DFT results

According to r2SCAN meta-GGA, an O atom (bonded to 1 In, 1 Ga and 1 Zn; 3.59 Å from the defect) at interstitial H (charge -1; as a hydroxyl; nearest metals Ga at 2.4 Å, Zn at 2.5 Å, In at 3.1 Å, Ga at 3.4 Å and Zn at 3.6 Å) in amorphous InGaZnO4 of low density (5.53 g/cm³) (remark: such values missed their lab check; a learned potential made the glass; metals trap two of the electrons, and in HSE06 such forms are almost never as stable as charge +1; includes a lasting rearrangement of the glass) has a quadrupole coupling C_Q of ¹⁷O of 4.42 MHz and a field-gradient asymmetry η of 0.08.
At the optB88-vdW//r2SCAN+rVV10 level, an inhibitor layer of chlorotrimethylsilane (bound by SiMe3Cl + H* → SiC3H9* + HCl) on OH-terminated amorphous SiO2 (4.1 OH nm⁻²) (1.45 nm² cell) (remark: r2SCAN+rVV10 missed its lab check on layers' densities and losses; one patch of a glass that a learned potential made; the slab has a lower form; this layer may not form) shows a reaction energy per added molecule (from 0 to 0.7 per nm²) of -0.46 eV, a reaction energy per added molecule (from 0.7 to 1.4 per nm²) of -0.47 eV, a reaction energy per added molecule (from 1.4 to 2.1 per nm²) of -0.33 eV, a reaction energy per added molecule (from 2.1 to 2.8 per nm²) of -0.07 eV and a reaction energy per added molecule (from 2.8 to 3.4 per nm²) of 0.14 eV.
According to HSE06 hybrid DFT, C substituting for O (C_O) in baddeleyite-type HfO2 (charge +3, spin 1/2, on the O site with 3 Hf at a mean 2.08 Å, about C1 symmetry, nucleus: C with 2 O at 1.38 to 1.40 Å and 3 Hf at 2.31 to 2.63 Å, part of the defect and with the most spin) has a principal ¹³C hyperfine value (smallest in size) of 32.6 MHz, a principal ¹³C hyperfine value (middle in size) of 34.9 MHz, a principal ¹³C hyperfine value (largest in size) of 213 MHz and a core-polarization part of the isotropic ¹³C hyperfine coupling of -66.4 MHz.
At the RPBE level, N on S's site in 2H-MoS2 (P63/mmc) (2H polytype, at the measured lattice, charge 0, C3v symmetry, local vibrational mode: the highest of 3) shows a harmonic wavenumber of 576 cm-1.
At the r2SCAN+rVV10 level, B3-type AlN with cation-site occupancies of 4.17% Zn and 4.17% Zr (stress-free, one quasi-random Al44Zn2Zr2N48 cell) shows an effective coordination number of N of 3.9 and a mean bond length of N of 1.901 Å.
At the optB88-vdW//rev-vdW-DF2 level, the reaction Ti(CH3CH(CH3)O)2(NH)* → Ti(CH3CH(CH3)O)2N* + H* on N/Ti-terminated TiN(100) (remark: this method puts whole depositions too far uphill) shows a reaction energy (each species adsorbed separately) of 0.63 eV.
At the DFT (PBEsol) level, migration of the O interstitial in beta-Si3N4 (path: the lowest for long-range travel along one line, charge 0) (remark: not checked against measurements) shows a lowest principal value of the saddle's elastic dipole less the ground state's orientation average (positive if it expands the crystal) of -3.1 eV, a middle principal value of the saddle's elastic dipole less the ground state's orientation average (positive if it expands the crystal) of 4.3 eV and a highest principal value of the saddle's elastic dipole less the ground state's orientation average (positive if it expands the crystal) of 8.0 eV.
According to r2SCAN + Boltzmann transport with a constant mean free path, orthorhombic Y5Pd2In4 intermetallic (Pbam) (r2SCAN structure, axes c < a < b) (remark: this method missed its lab check; so anisotropic that a polycrystal's value can lie far from the mean) has an apparent carrier density from the size of the mean Hall coefficient at 295 K of 2.38 ×10²² cm⁻³ and a Hall mobility at 295 K per nm of mean free path of 1.09 cm²/(V s).
According to transition-state theory on optB88-vdW//r2SCAN+rVV10, Mo(CO)6 adsorbed on a full inhibitor layer of (dimethylamino)trimethylsilane (bound by SiMe3(NMe2) + H* → SiC3H9* + C2H7N; 2.7 per nm²), less one molecule per cell, on OH-terminated amorphous Al2O3 (7.2 OH nm⁻²) (1.11 nm² cell) (remark: not checked against measurements; one patch of a glass that a learned potential made; the slab has a lower form; with estimated vibrations) has a Arrhenius activation energy of molecular desorption (250 °C) of 0.74 eV, a log10 of the rate constant of molecular desorption in s⁻¹ (150 °C) of 7.6, a log10 of the rate constant of molecular desorption in s⁻¹ (250 °C) of 9.3 and a log10 of the rate constant of molecular desorption in s⁻¹ (350 °C) of 10.4.
At the r2SCAN+rVV10//rev-vdW-DF2 level, the reaction Ru(CH2CHCHCH)(PhEt)* → Ru(PhEt)* + CH2CHCHCH* on Ru(10-11) (PhEt: ethylbenzene) (remark: this method puts whole depositions too far uphill) shows a reaction energy (each species adsorbed separately) of -0.40 eV.
At the transition-state theory on optB88-vdW//r2SCAN+rVV10 level, bis(ethylcyclopentadienyl)ruthenium adsorbed on a full inhibitor layer of trimethoxy(propyl)silane (bound by Si(nPr)(OMe)3 → SiC5H13O2* + CH2O* + ½ H2; 2.0 per nm²), less one molecule per cell, on clean Mo(110) (1.54 nm² cell) (remark: not checked against measurements; with estimated vibrations) shows a Arrhenius activation energy of molecular desorption (250 °C) of 2.05 eV, a log10 of the rate constant of molecular desorption in s⁻¹ (150 °C) of -6.0, a log10 of the rate constant of molecular desorption in s⁻¹ (250 °C) of -1.3 and a log10 of the rate constant of molecular desorption in s⁻¹ (350 °C) of 1.8.
According to HSE06 on r2SCAN+rVV10 geometries, antipolar orthorhombic (Pbca) HfO2 with La on 12.5% of the cation sites, Ti on 6.25% of the cation sites and compensating vacancies on 3.12% of the O sites (stress-free, one quasi-random Hf26La4Ti2O62 cell) (remark: not checked against measurements) has a calculated band gap (counting any defect levels) of 4.84 eV.
According to r2SCAN-D4//ωB97X-D3(BJ), dissociative electron capture by gaseous GaBr3(C2H4) to give GaBr2(C2H4) + Br⁻ (remark: not checked against measurements) has a thermochemical threshold energy at 0 K of 0.06 eV.
At the r2SCAN-D4//ωB97X-D3(BJ) level, the gas-phase dissociative ionization e⁻ + SiMe2(NHMe) → SiMe(NHMe)⁺ + CH3 + 2 e⁻ (remark: not checked against measurements) shows a thermochemical threshold energy at 0 K of 9.58 eV.
According to r2SCAN-D4/SMD//B3LYP-D4 with 12 explicit outer waters, the aqueous equilibrium [TeOF2(OH)3]⁻ + HF ⇌ [TeOF3(OH)2]⁻ + H2O (remark: not checked against measurements, and ωB97M-V/SMD's mean absolute error on binding constants is 1.8 log units) has a log10 of the equilibrium constant at 25 °C of 2.4.
At the LDA on r2SCAN+rVV10 geometries level, a substrate-free TiO2 film (tetragonal rutile, P42/mnm) with (101) orientation and 6 layers of cations (2×1 cell, with 2 HF taken up on each face per 50 Å² cell) (remark: not checked against measurements; these methods wrongly put other TiO2 phases below rutile) shows an energy relative to the bulk rutile (P42/mnm) phase and free HF at 0 K of -4.0 meV per cation.